DFT results

DFT-PBEsol gives a (001)-oriented surface of Ti₄CSb₂ [I4/mmm, tetragonal] (t_film = 14.0 Å) a work function φ of 3.74 eV.

DFT-HSE06 predicts that an arsenic dopant on an oxygen site (As_{O}) (5-fold site) in orthorhombic perovskite calcium titanium oxide (1 in every 24 substituted) has a calculated HOMO-LUMO energy gap ΔEHL of 1.343 eV, a total magnetic moment per cell of 1 μ_B and a maximum spin magnetic moment on a single atom of 0.394 μ_B.